Relaxed structures from a DFT study of an Al vacancy near the interface of Al2O3 on Al0.25Ga0.75N(0001)

They can include metastable forms and reference structures, such as a clean host or a free molecule. Learned potentials proposed many of the starting structures, and made any amorphous part.

A periodic cell (Al70Ga56H4N75O79, charge -3), relaxed in r2SCAN:
284
Lattice="11.4785 0 0 -0.4415 11.47 0 -0.3357 -0.4538 23.5157" pbc="T T T"
N 0.792 10.098 0.034
N 2.539 4.017 0.098
N 10.962 4.791 0.147
N 7.853 5.496 0.061
N 0.344 1.677 0.165
N 8.718 2.396 0.158
N 4.716 6.301 0.206
N 6.929 8.588 0.18
N 3.968 9.326 0.237
N 6.551 0.138 0.25
N 1.741 7.092 0.295
N 10.051 7.846 0.328
N 9.113 10.918 0.331
Al 5.196 1.456 0.738
Ga 7.339 3.716 0.716
Ga 2.183 2.175 0.782
Ga 10.486 2.986 0.787
Ga 4.319 4.459 0.775
Ga 1.244 5.252 0.847
Ga 9.578 6.002 0.835
Ga 6.543 6.764 0.795
Ga 2.577 10.649 0.817
Ga 10.967 11.347 0.817
Al 8.262 0.713 0.898
Al 3.491 7.593 0.878
Ga 0.372 8.378 0.885
Ga 8.673 9.093 0.915
Al 5.665 9.844 0.862
N 5.442 1.465 2.537
N 1.984 2.328 2.623
N 10.464 2.973 2.725
N 7.397 3.766 2.694
N 4.316 4.487 2.722
N 6.524 6.803 2.745
N 5.67 9.891 2.744
N 2.504 10.472 2.655
N 8.279 0.656 2.773
N 1.23 5.347 2.782
N 9.607 6.017 2.778
N 3.417 7.531 2.755
N 0.36 8.301 2.816
N 8.721 9.084 2.828
N 10.949 11.369 2.753
Al 6.485 0.211 3.317
Ga 0.397 1.705 3.341
Ga 8.7 2.472 3.344
Ga 5.609 3.141 3.296
Ga 2.54 3.941 3.331
Ga 3.847 9.407 3.343
Ga 10.957 4.736 3.371
Ga 7.831 5.506 3.364
Ga 4.747 6.264 3.354
Al 1.683 7.07 3.379
Ga 10.068 7.804 3.39
Ga 6.939 8.591 3.407
Ga 0.849 10.146 3.393
Ga 9.185 10.891 3.396
N 6.521 0.176 5.242
N 0.293 1.723 5.322
N 8.768 2.476 5.323
N 5.64 3.216 5.281
N 2.535 3.989 5.306
N 7.807 5.546 5.328
N 4.796 6.306 5.325
N 1.661 7.044 5.291
N 3.84 9.379 5.317
N 10.921 4.705 5.35
N 10.025 7.833 5.351
N 6.984 8.56 5.37
N 0.815 10.12 5.361
N 9.173 10.832 5.362
N 3.386 0.891 5.61
Ga 8.273 0.675 5.908
Ga 5.138 1.42 5.864
Ga 2.103 2.18 5.911
Al 10.496 2.951 5.934
Ga 7.395 3.726 5.904
Ga 4.312 4.489 5.878
Ga 1.224 5.254 5.934
Ga 9.603 6.02 5.915
Al 6.524 6.805 5.907
Ga 3.433 7.584 5.905
Ga 0.342 8.335 5.929
Al 8.729 9.085 5.928
Ga 5.618 9.88 5.903
Al 2.547 10.639 5.933
Ga -0.079 -0.077 5.95
N 4.267 4.488 7.841
N 6.531 6.803 7.808
N 8.749 9.092 7.837
N -0.059 -0.055 7.932
N 8.29 0.7 7.89
N 5.201 1.45 7.887
N 10.486 2.903 7.864
N 7.437 3.702 7.878
N 1.245 5.229 7.937
N 9.614 6.007 7.871
N 3.435 7.608 7.882
N 0.336 8.306 7.898
N 5.583 9.87 7.876
N 2.551 10.545 7.874
N 2.023 2.252 7.971
Ga 3.391 0.915 8.381
Ga 5.627 3.229 8.434
Ga 4.753 6.284 8.405
Ga 6.956 8.616 8.431
Ga 6.505 0.191 8.498
Al 0.326 1.69 8.534
Al 8.741 2.445 8.45
Al 2.564 3.966 8.474
Ga 10.907 4.712 8.49
Ga 7.838 5.517 8.457
Ga 1.676 7.051 8.495
Ga 10.053 7.786 8.497
Al 3.855 9.362 8.477
Ga 0.803 10.085 8.537
Ga 9.196 10.884 8.485
N 8.771 2.464 10.347
N 4.767 6.274 10.34
N 3.366 0.882 10.45
N 5.602 3.274 10.389
N 2.654 3.986 10.401
N 7.811 5.532 10.42
N 6.938 8.69 10.38
N 3.861 9.404 10.387
N 9.211 10.876 10.446
N 6.467 0.195 10.48
N 0.29 1.674 10.504
N 10.871 4.691 10.481
N 1.69 7.025 10.491
N 10.059 7.752 10.459
N 0.844 10.038 10.518
Ga 7.4 3.71 10.909
Ga 1.231 5.194 10.88
Ga 6.502 6.86 10.949
Ga 5.11 1.505 10.991
Ga 2.091 2.214 11.017
Al 10.453 2.924 11.035
Al 4.38 4.559 10.984
Ga 3.493 7.591 10.969
Ga 8.746 9.102 10.988
Al 5.598 9.902 10.989
Ga 8.28 0.68 11.056
Ga 0.338 8.254 11.139
Al 2.554 10.607 11.091
Ga -0.065 -0.188 11.175
Ga 9.538 6.002 11.164
H 8.343 0.704 12.591
O 1.151 4.978 12.72
O 6.593 7.326 12.727
O 5.348 9.894 12.738
O 4.736 2.015 12.846
O 7.335 3.368 12.754
O 4.731 4.757 12.757
O 3.869 7.473 12.782
O 9.058 8.956 12.821
O 10.404 2.967 12.87
O 2.594 10.789 12.908
O 1.876 2.409 12.972
O 9.001 6.103 13.01
O -0.254 10.715 12.989
O 0.228 7.871 13.055
Al 8.153 7.638 13.548
Al 5.686 3.378 13.619
Al 0.527 3.53 13.644
Al 8.759 2.846 13.738
Al 5.319 8.278 13.693
Al 3.982 6.027 13.8
Al 0.826 6.362 13.777
Al 4.171 10.721 13.825
Al 10.566 9.187 13.939
Al 3.32 2.158 13.974
Al 1.133 11.161 14.176
O 8.666 1.276 14.616
O -0.376 5.364 14.602
O 2.397 6.164 14.648
O 5.524 0.397 14.822
Al 9.326 5.701 14.798
O 6.959 8.552 14.752
O 4.138 3.524 14.852
O 5.097 6.762 14.918
O 4.241 9.294 14.866
O 3.073 0.706 15.01
O 0.415 0.814 15.02
O 9.018 3.945 15.047
O 9.589 7.605 14.986
O 6.672 2.908 15.09
O 0.747 9.664 15.125
O 9.465 10.191 15.11
Al 10.151 0.445 15.236
Al 7.026 1.083 15.437
O 0.857 3.353 15.381
O 7.514 5.842 15.521
Al 7.998 9.535 15.841
Al 6.504 7.226 16.01
Al 7.49 4.13 16.184
Al -0.118 4.736 16.319
Al 4.485 0.761 16.37
Al 2.348 6.351 16.418
O 7.253 11.001 16.401
Al 0.544 1.918 16.533
Al 4.348 3.859 16.596
Al 4.023 9.027 16.56
O 2.503 8.102 16.714
O 10.288 1.282 16.753
O 9.738 5.695 16.803
Al 0.983 9.125 16.775
O 0.734 6.137 16.873
Al 9.646 7.477 16.913
O 6.144 1.333 17.041
O 7.978 8.159 16.973
O 3.815 2.274 17.172
O 5.933 4.418 17.237
O 5.308 7.944 17.214
O 3.267 5.12 17.272
O 10.799 8.789 17.295
O 3.949 10.657 17.287
O -0.208 3.397 17.526
O 8.493 3.698 17.655
Al 7.162 0.283 17.933
O 1.46 1.271 17.934
Al 9.614 2.381 17.942
O 1.564 9.803 18.357
Al 9.086 5.248 18.548
O 8.489 1.106 18.637
O 9.721 7.131 18.849
Al 3.352 2.263 18.895
Al 5.067 7.584 18.945
Al 10.265 9.199 18.991
Al 1.518 -0.079 19.085
Al 5.908 4.564 19.078
O 5.895 10.701 19.083
O 2.114 3.586 19.175
Al 2.928 5.223 19.242
O 3.736 8.728 19.223
O 8.663 10.022 19.158
Al 4.073 10.569 19.221
O -0.641 10.911 19.194
Al 0.28 3.375 19.322
O 4.65 5.919 19.267
O 1.692 6.561 19.345
O 3.397 0.526 19.422
O 10.664 4.861 19.423
O 10.562 2.063 19.468
O 4.826 3.201 19.538
Al 1.943 8.366 19.525
Al 9.842 0.391 19.564
O 7.553 5.131 19.564
Al -0.183 6.569 19.687
Al 7.107 9.598 19.717
O 6.506 8.003 19.783
O 0.122 8.413 19.939
O 1.588 -0.343 20.994
O 3.059 5.036 21.15
O 6.739 2.028 21.18
O 0.549 3.557 21.192
O 3.967 10.526 21.159
O 9.279 0.519 21.279
O 2.053 8.591 21.33
O 3.385 2.204 21.354
O 5.805 4.712 21.387
O 10.802 6.269 21.442
Al 5.249 2.864 21.47
O 8.956 3.771 21.47
Al 7.605 5.051 21.54
O 7.236 9.67 21.478
Al 3.168 0.376 21.59
O 8.024 6.848 21.592
O 4.82 7.56 21.559
O 10 9.191 21.574
Al 0.478 9.529 21.642
Al 8.336 2.041 21.794
Al 2.239 3.561 21.765
Al 10.605 4.457 21.782
Al 6.625 7.988 21.767
Al 4.466 5.819 21.872
Al 3.668 8.926 21.921
Al 9.633 7.458 22.027
Al 8.741 10.392 22.042
H 6.266 -0.373 22.746
H -0.017 1.189 22.661
H 1.373 6.663 22.791
N 3.162 0.442 23.509
N 5.241 2.748 23.486

A periodic cell (Al70Ga56H4N75O79, charge -2, net moment 1 μB), relaxed in r2SCAN:
284
Lattice="11.4785 0 0 -0.4415 11.47 0 -0.3357 -0.4538 23.5157" pbc="T T T"
N 0.8 10.102 0.044
N 2.537 4.022 0.098
N 10.959 4.798 0.139
N 7.851 5.503 0.063
N 0.341 1.683 0.161
N 8.716 2.403 0.153
N 4.715 6.305 0.207
N 6.927 8.595 0.183
N 3.957 9.337 0.242
N 6.551 0.145 0.252
N 1.74 7.094 0.292
N 10.05 7.852 0.33
N 9.114 10.925 0.332
Al 5.202 1.467 0.733
Ga 7.339 3.723 0.709
Ga 2.579 10.666 0.734
Ga 2.173 2.19 0.762
Ga 10.479 2.996 0.776
Ga 4.319 4.463 0.77
Ga 1.238 5.254 0.839
Ga 9.576 6.005 0.828
Ga 6.544 6.769 0.792
Ga 10.961 11.356 0.813
Al 8.265 0.721 0.893
Al 3.491 7.59 0.863
Ga 0.365 8.372 0.868
Ga 8.671 9.1 0.911
Al 5.67 9.852 0.859
N 5.417 1.454 2.543
N 1.992 2.3 2.617
N 2.49 10.426 2.633
N 10.468 2.98 2.718
N 7.394 3.766 2.692
N 4.311 4.496 2.721
N 6.523 6.81 2.744
N 3.408 7.564 2.748
N 5.674 9.897 2.745
N 8.276 0.667 2.769
N 1.234 5.342 2.777
N 9.612 6.026 2.775
N 0.384 8.319 2.808
N 8.727 9.092 2.825
N 10.946 11.377 2.753
Al 6.492 0.221 3.323
Ga 0.385 1.717 3.348
Ga 8.702 2.481 3.347
Ga 5.607 3.143 3.298
Ga 2.544 3.93 3.333
Ga 10.956 4.742 3.374
Ga 7.831 5.509 3.364
Ga 4.751 6.268 3.355
Al 1.684 7.062 3.386
Ga 10.068 7.81 3.391
Ga 6.952 8.59 3.412
Ga 3.908 9.378 3.379
Ga 0.781 10.143 3.432
Ga 9.174 10.9 3.401
N 6.523 0.178 5.242
N 0.295 1.725 5.321
N 8.77 2.479 5.321
N 5.638 3.214 5.278
N 2.536 3.982 5.302
N 10.923 4.708 5.347
N 7.808 5.548 5.324
N 4.794 6.31 5.32
N 1.663 7.044 5.29
N 10.03 7.837 5.347
N 3.841 9.382 5.321
N 6.987 8.563 5.369
N 0.816 10.121 5.368
N 9.174 10.836 5.361
N 3.384 0.875 5.534
Ga 8.274 0.681 5.916
Ga 5.13 1.417 5.864
Ga 2.11 2.169 5.915
Al 10.497 2.955 5.939
Ga 7.395 3.727 5.906
Ga 4.312 4.489 5.879
Ga 1.226 5.248 5.939
Ga 9.603 6.021 5.918
Al 6.526 6.806 5.91
Ga 3.432 7.579 5.919
Ga 0.343 8.328 5.945
Al 8.732 9.088 5.934
Ga 5.629 9.885 5.918
Ga -0.086 -0.069 5.966
Al 2.549 10.641 5.955
N 4.268 4.491 7.838
N 6.532 6.806 7.806
N 8.751 9.094 7.837
N -0.058 -0.053 7.936
N 8.29 0.703 7.891
N 5.189 1.448 7.879
N 10.489 2.905 7.865
N 7.438 3.703 7.876
N 1.248 5.229 7.935
N 9.616 6.01 7.87
N 3.435 7.612 7.883
N 0.34 8.308 7.901
N 5.584 9.872 7.879
N 2.554 10.556 7.878
N 2.033 2.246 7.962
Ga 3.393 0.918 8.428
Ga 5.627 3.229 8.435
Ga 4.757 6.286 8.411
Ga 6.959 8.617 8.439
Ga 6.503 0.196 8.502
Al 0.33 1.692 8.541
Al 8.744 2.448 8.456
Al 2.568 3.965 8.476
Ga 10.908 4.715 8.496
Ga 7.839 5.518 8.461
Ga 1.678 7.05 8.504
Ga 10.054 7.788 8.506
Al 3.857 9.365 8.487
Ga 0.803 10.088 8.548
Ga 9.195 10.886 8.495
N 8.774 2.467 10.35
N 4.769 6.277 10.341
N 5.604 3.275 10.386
N 2.656 3.986 10.4
N 7.813 5.535 10.421
N 6.94 8.693 10.382
N 3.862 9.407 10.389
N 6.467 0.2 10.48
N 3.368 0.885 10.463
N 0.295 1.678 10.505
N 10.875 4.694 10.482
N 1.693 7.028 10.492
N 10.061 7.755 10.461
N 0.846 10.041 10.522
N 9.212 10.88 10.451
Ga 7.403 3.712 10.913
Ga 1.235 5.197 10.886
Ga 5.115 1.51 11.005
Ga 2.09 2.22 11.034
Al 10.456 2.928 11.041
Al 4.383 4.561 10.986
Ga 6.504 6.862 10.955
Ga 3.495 7.593 10.976
Ga 8.748 9.105 10.996
Al 5.601 9.905 10.994
Ga 8.281 0.684 11.062
Ga 0.34 8.256 11.145
Al 2.556 10.606 11.102
Ga -0.063 -0.183 11.184
Ga 9.54 6.004 11.169
H 8.335 0.705 12.597
O 1.159 4.985 12.723
O 6.598 7.331 12.73
O 5.351 9.899 12.74
O 7.34 3.37 12.756
O 4.739 4.762 12.754
O 3.873 7.475 12.785
O 9.064 8.96 12.825
O 4.739 2.021 12.85
O 10.408 2.973 12.874
O 2.596 10.791 12.913
O 1.876 2.417 12.98
O 9.005 6.106 13.011
O -0.25 10.724 12.996
O 0.233 7.876 13.057
Al 5.692 3.385 13.621
Al 8.157 7.642 13.553
Al 8.764 2.849 13.743
Al 0.527 3.544 13.655
Al 5.323 8.283 13.697
Al 3.988 6.027 13.804
Al 0.833 6.369 13.782
Al 4.176 10.727 13.828
Al 10.572 9.193 13.944
Al 3.322 2.168 13.98
Al 1.14 11.165 14.182
O 8.679 1.281 14.624
O -0.369 5.361 14.603
O 2.403 6.169 14.652
O 5.535 0.4 14.823
O 4.142 3.539 14.848
Al 9.333 5.703 14.799
O 6.965 8.556 14.755
O 5.101 6.766 14.923
O 4.244 9.3 14.868
O 3.085 0.709 15.01
O 0.428 0.814 15.039
O 9.598 7.606 14.988
O 6.678 2.913 15.091
O 9.025 3.949 15.052
O 0.754 9.664 15.126
O 9.472 10.195 15.118
Al 10.162 0.449 15.248
Al 7.036 1.088 15.439
O 0.864 3.358 15.391
O 7.521 5.848 15.523
Al 8.002 9.542 15.845
Al 6.51 7.231 16.012
Al 7.496 4.136 16.184
Al -0.113 4.742 16.326
Al 4.497 0.764 16.365
Al 2.354 6.356 16.421
O 7.259 11.008 16.408
Al 0.553 1.927 16.544
Al 4.353 3.868 16.593
Al 4.029 9.034 16.56
O 2.512 8.106 16.725
O 10.303 1.283 16.769
O 9.744 5.698 16.811
Al 0.991 9.127 16.775
O 0.738 6.145 16.877
Al 9.652 7.48 16.91
O 6.148 1.34 17.043
O 7.986 8.166 16.978
O 3.818 2.279 17.155
O 5.936 4.427 17.235
O 5.314 7.953 17.218
O 3.271 5.124 17.28
O 10.807 8.791 17.296
O 3.952 10.665 17.293
O -0.206 3.406 17.535
O 8.493 3.703 17.661
Al 7.163 0.291 17.936
Al 9.616 2.387 17.946
O 1.488 1.3 17.961
O 1.57 9.811 18.36
O 8.49 1.112 18.643
Al 9.084 5.253 18.552
Al 3.319 2.261 18.861
O 9.727 7.138 18.855
Al 5.07 7.589 18.944
Al 10.27 9.205 18.982
Al 1.52 -0.075 19.091
Al 5.902 4.563 19.071
O 5.9 10.707 19.087
O 2.108 3.598 19.187
Al 2.93 5.229 19.243
O 3.741 8.735 19.241
O 8.672 10.026 19.176
Al 4.08 10.576 19.219
O -0.637 10.92 19.187
Al 0.278 3.38 19.329
O 4.651 5.928 19.28
O 1.691 6.569 19.35
O 3.401 0.533 19.445
O 10.657 4.863 19.446
O 10.562 2.068 19.474
O 4.806 3.208 19.532
Al 1.946 8.372 19.525
Al 9.845 0.396 19.564
O 7.546 5.136 19.567
Al -0.181 6.577 19.689
Al 7.11 9.604 19.719
O 6.504 8.01 19.794
O 0.123 8.428 19.947
O 1.586 -0.34 21.001
O 6.73 2.027 21.181
O 0.546 3.555 21.201
O 3.053 5.047 21.157
O 3.975 10.532 21.168
O 9.283 0.526 21.283
O 2.052 8.595 21.337
O 3.389 2.213 21.377
O 5.801 4.71 21.395
O 10.81 6.282 21.449
Al 5.24 2.868 21.455
O 8.949 3.776 21.471
Al 7.6 5.055 21.53
O 7.238 9.675 21.484
Al 3.176 0.388 21.561
O 8.025 6.852 21.597
O 4.822 7.565 21.576
O 10.011 9.2 21.596
Al 0.474 9.529 21.63
Al 8.332 2.046 21.784
Al 2.238 3.568 21.759
Al 10.601 4.465 21.765
Al 6.627 7.994 21.764
Al 4.467 5.822 21.866
Al 3.672 8.929 21.908
Al 9.633 7.463 22.024
Al 8.743 10.4 22.038
H 6.266 -0.364 22.747
H -0.024 1.195 22.657
H 1.372 6.659 22.788
N 3.161 0.454 23.506
N 5.241 2.752 23.492

A periodic cell (Al70Ga56H4N75O79, charge -2, net moment 1 μB), relaxed in r2SCAN:
284
Lattice="11.4785 0 0 -0.4415 11.47 0 -0.3357 -0.4538 23.5157" pbc="T T T"
N 0.789 10.091 0.031
N 2.535 4.005 0.103
N 10.957 4.791 0.133
N 7.849 5.496 0.059
N 0.351 1.675 0.172
N 8.72 2.395 0.152
N 4.713 6.296 0.204
N 6.925 8.589 0.178
N 3.963 9.324 0.235
N 6.551 0.141 0.252
N 1.74 7.086 0.289
N 10.046 7.844 0.325
N 9.113 10.918 0.328
Al 5.204 1.459 0.73
Ga 2.2 2.157 0.691
Ga 7.342 3.717 0.705
Ga 10.479 2.992 0.765
Ga 4.327 4.46 0.768
Ga 1.235 5.254 0.823
Ga 9.573 6.002 0.824
Ga 6.542 6.764 0.789
Ga 2.571 10.63 0.795
Ga 10.962 11.334 0.812
Al 8.265 0.712 0.89
Al 3.491 7.589 0.87
Ga 0.364 8.369 0.873
Ga 8.668 9.09 0.908
Al 5.664 9.843 0.858
N 5.411 1.472 2.541
N 1.953 2.346 2.593
N 2.486 10.497 2.646
N 10.501 2.966 2.713
N 7.415 3.761 2.688
N 4.325 4.49 2.721
N 6.526 6.803 2.74
N 3.41 7.541 2.749
N 5.662 9.896 2.741
N 8.271 0.662 2.767
N 1.239 5.313 2.77
N 9.613 6.011 2.772
N 0.363 8.285 2.807
N 8.718 9.08 2.822
N 10.942 11.357 2.752
Al 6.474 0.215 3.318
Ga 8.709 2.468 3.345
Ga 5.629 3.147 3.302
Ga 3.842 9.421 3.343
Ga 0.343 1.665 3.378
Ga 2.574 3.988 3.363
Ga 10.952 4.74 3.381
Ga 7.833 5.508 3.364
Ga 4.753 6.279 3.355
Al 1.685 7.06 3.378
Ga 10.064 7.801 3.39
Ga 6.934 8.593 3.407
Ga 0.837 10.125 3.398
Ga 9.167 10.882 3.398
N 6.516 0.181 5.238
N 0.294 1.72 5.326
N 8.773 2.477 5.316
N 5.642 3.218 5.278
N 2.537 3.985 5.308
N 10.923 4.703 5.348
N 7.807 5.547 5.323
N 4.794 6.309 5.321
N 1.66 7.038 5.284
N 10.024 7.833 5.347
N 3.833 9.386 5.31
N 6.981 8.563 5.365
N 0.812 10.117 5.357
N 9.169 10.833 5.358
N 3.375 0.899 5.535
Ga 8.268 0.676 5.912
Ga 5.126 1.421 5.864
Ga 2.105 2.176 5.943
Al 10.494 2.953 5.945
Ga 7.398 3.727 5.908
Ga 4.32 4.494 5.888
Ga 1.222 5.255 5.947
Ga 9.6 6.022 5.92
Al 6.524 6.807 5.909
Ga 3.43 7.588 5.907
Ga 0.341 8.331 5.934
Al 8.726 9.084 5.93
Ga 5.616 9.882 5.904
Al 2.543 10.65 5.931
Ga -0.086 -0.088 5.963
N 4.266 4.49 7.841
N 6.531 6.805 7.804
N 8.748 9.093 7.835
N -0.061 -0.054 7.933
N 8.287 0.702 7.888
N 5.188 1.45 7.879
N 10.487 2.903 7.866
N 7.438 3.701 7.876
N 1.246 5.228 7.936
N 9.614 6.007 7.87
N 3.432 7.612 7.876
N 0.337 8.307 7.895
N 5.581 9.872 7.871
N 2.551 10.561 7.866
N 2.026 2.25 7.97
Ga 3.392 0.917 8.425
Ga 5.627 3.228 8.436
Ga 4.753 6.29 8.409
Ga 6.955 8.618 8.434
Ga 6.5 0.193 8.497
Al 0.324 1.689 8.545
Al 8.741 2.445 8.457
Al 2.566 3.968 8.483
Ga 10.906 4.714 8.499
Ga 7.836 5.518 8.461
Ga 1.676 7.053 8.501
Ga 10.053 7.788 8.502
Al 3.853 9.368 8.476
Ga 0.804 10.087 8.54
Ga 9.192 10.884 8.492
N 8.772 2.465 10.35
N 4.767 6.276 10.338
N 5.603 3.274 10.386
N 2.654 3.986 10.403
N 7.811 5.533 10.42
N 6.937 8.692 10.378
N 3.859 9.406 10.382
N 9.21 10.879 10.449
N 6.465 0.198 10.476
N 3.366 0.884 10.461
N 0.292 1.676 10.506
N 10.873 4.692 10.482
N 1.69 7.027 10.489
N 10.059 7.754 10.459
N 0.844 10.04 10.517
Ga 7.401 3.711 10.913
Ga 1.232 5.197 10.887
Ga 5.114 1.508 11.002
Ga 2.088 2.219 11.034
Al 10.453 2.926 11.042
Al 4.382 4.561 10.986
Ga 6.502 6.862 10.952
Ga 3.493 7.594 10.972
Ga 8.745 9.103 10.993
Al 5.597 9.903 10.989
Ga 8.277 0.681 11.061
Ga 0.338 8.255 11.142
Al 2.553 10.604 11.098
Ga -0.065 -0.186 11.181
Ga 9.538 6.004 11.167
H 8.332 0.702 12.597
O 1.156 4.982 12.723
O 6.596 7.329 12.727
O 5.347 9.895 12.736
O 4.738 2.018 12.848
O 7.339 3.368 12.755
O 4.738 4.76 12.754
O 3.87 7.473 12.782
O 9.062 8.958 12.823
O 10.406 2.97 12.874
O 2.594 10.787 12.909
O 1.875 2.413 12.98
O 9.003 6.104 13.01
O -0.252 10.721 12.994
O 0.23 7.873 13.054
Al 5.69 3.382 13.62
Al 8.155 7.64 13.551
Al 8.762 2.846 13.743
Al 0.525 3.54 13.654
Al 5.321 8.28 13.694
Al 3.985 6.026 13.801
Al 0.83 6.366 13.781
Al 4.173 10.724 13.826
Al 10.57 9.189 13.942
Al 3.322 2.162 13.977
Al 1.139 11.16 14.18
O 8.68 1.278 14.624
O -0.371 5.361 14.603
O 2.401 6.166 14.651
O 5.535 0.396 14.819
O 4.141 3.533 14.846
Al 9.33 5.701 14.797
O 6.963 8.553 14.753
O 5.099 6.763 14.919
O 4.242 9.296 14.865
O 3.085 0.702 15.006
O 0.429 0.809 15.04
O 9.594 7.602 14.987
O 6.678 2.908 15.089
O 9.024 3.946 15.052
O 0.752 9.659 15.124
O 9.471 10.191 15.116
Al 10.162 0.444 15.248
Al 7.035 1.083 15.437
O 0.86 3.354 15.391
O 7.519 5.843 15.523
Al 8.001 9.537 15.842
Al 6.507 7.227 16.01
Al 7.494 4.131 16.184
Al -0.117 4.738 16.324
Al 4.497 0.758 16.361
Al 2.351 6.351 16.42
O 7.26 11.004 16.405
Al 0.552 1.923 16.544
Al 4.351 3.862 16.59
Al 4.027 9.027 16.558
O 2.508 8.1 16.723
O 10.303 1.278 16.769
O 9.742 5.693 16.811
Al 0.988 9.121 16.774
O 0.736 6.138 16.879
Al 9.648 7.475 16.91
O 6.147 1.335 17.04
O 7.983 8.162 16.977
O 3.816 2.272 17.151
O 5.933 4.419 17.235
O 5.311 7.945 17.215
O 3.267 5.117 17.278
O 10.804 8.785 17.296
O 3.95 10.659 17.289
O -0.208 3.402 17.536
O 8.492 3.698 17.66
Al 7.162 0.285 17.933
Al 9.614 2.382 17.946
O 1.488 1.299 17.964
O 1.568 9.807 18.357
O 8.488 1.108 18.643
Al 9.082 5.247 18.551
Al 3.314 2.251 18.856
O 9.724 7.129 18.855
Al 5.068 7.582 18.942
Al 10.267 9.199 18.985
Al 1.518 -0.081 19.091
Al 5.899 4.555 19.07
O 5.898 10.701 19.083
O 2.108 3.591 19.19
Al 2.928 5.222 19.24
O 3.74 8.728 19.232
O 8.668 10.023 19.171
Al 4.079 10.568 19.215
O -0.639 10.915 19.185
Al 0.277 3.371 19.327
O 4.648 5.919 19.277
O 1.691 6.561 19.349
O 3.401 0.526 19.443
O 10.56 2.061 19.474
O 4.803 3.198 19.531
O 10.654 4.854 19.452
Al 1.946 8.366 19.522
Al 9.843 0.389 19.561
O 7.543 5.128 19.566
Al -0.182 6.572 19.688
Al 7.108 9.597 19.714
O 6.505 8.002 19.787
O 0.124 8.42 19.942
O 1.585 -0.345 20.998
O 6.729 2.017 21.183
O 0.545 3.544 21.203
O 3.051 5.039 21.159
O 3.976 10.522 21.163
O 9.284 0.519 21.282
O 2.053 8.588 21.331
O 3.386 2.203 21.38
O 5.799 4.701 21.391
O 10.809 6.277 21.447
Al 5.238 2.86 21.451
O 8.946 3.768 21.468
Al 7.597 5.049 21.527
O 7.232 9.67 21.479
Al 3.178 0.372 21.557
O 8.022 6.844 21.593
O 4.821 7.556 21.566
O 10.001 9.19 21.581
Al 0.475 9.52 21.63
Al 8.332 2.038 21.78
Al 2.238 3.56 21.752
Al 10.597 4.461 21.753
Al 6.624 7.987 21.76
Al 4.466 5.816 21.864
Al 3.67 8.921 21.911
Al 9.629 7.457 22.02
Al 8.739 10.39 22.034
H 6.264 -0.368 22.747
H -0.017 1.184 22.668
H 1.372 6.658 22.784
N 3.167 0.43 23.503
N 5.242 2.745 23.489
